16-formula-unit anatase TiO2 cell containing 1 substitutional Al_Ti and 1 interstitial Li_i, lowest arrangement found, stress-free, space group C2, the ideal anatase cell's axes a ≤ b, single domain at 0 K and fixed strain
functional: PBEsol
remark: the same calculation in r2SCAN+rVV10 missed its lab check
⟨ε_s⟩: 49.8
static dielectric constant ε_0 in the a direction: 60.0
static permittivity ε_b: 60.0
static relative permittivity along the c axis: 29.6

monoclinic Hf0.5Zr0.5O2 (P21/c) alloyed with Ge at 6.25% of the metal sites, clamped to the polar phase's (111) plane at -2% biaxial strain, in its own lowest orientation, one quasi-random Hf15Zr15Ge2O64 cell
functional: LDA
remark: not checked against measurements; the monoclinic phase is strongly distorted
mean strain-clamped static permittivity, electronic plus ionic: 21.0
clamped static ε_⊥, with the long axis at approx. 55° and the twofold axis at approx. 55° to the film normal and the normal within its acute angle: 20.6
one third of the trace of the optical dielectric tensor: 5.11
lowest eigenvalue of the clamped static dielectric tensor: 16.1
intermediate principal static κ at fixed strain: 21.0
highest principal component of the static clamped-strain permittivity: 26.0